Computed values

With HSE06+D3(BJ), we obtain for SrBi2O4 (No. 12) (-2% uniaxial strain along [001]) a cell volume per atom of 17 Å³ per atom.
Calculations on Cs2RbAgF4 (Immm) with DFT-LDA yield a conduction-band effective mass of 0.69 mₑ.
Calculations on Rb2CdZnSb2 (P-6m2) with BEEF-vdW yield a cell volume per atom of 38 Å³ per atom.
With PET-MAD-S 1.6 (machine-learned potential), we obtain for InGa5ScN7 (R3m) a G_Hill of 76.54 GPa, a modulus of elasticity (Hill average) of 199.4 GPa, a second-order elastic constant C11 of 305.3 GPa, a second-order elastic constant C12 of 107.8 GPa, a second-order elastic constant C13 of 83.40 GPa and a second-order elastic constant C33 of 358.1 GPa.
With HSE06 hybrid DFT, we obtain for ZrHf2Mo (No. 123) a wavenumber of the lowest-lying optical phonon at the Brillouin zone centre (negative if imaginary) of 58.44 cm⁻¹.
Calculations on Ti2Zn2Sn (No. 65) with HSE06 hybrid DFT yield a θ_D from the mean sound velocity of 394.9 K.
With PET-OMat-S (machine-learned potential), we obtain for Nb5In (No. 123) (remark: without LO-TO splitting) an ω_max(Γ) of 212 cm⁻¹.
With rSCAN, we obtain for NaLi2BiCl6 (No. 146) (remark: doubtful: it includes the strain energy of another functional's geometry) a formation energy of -1.7 eV/atom.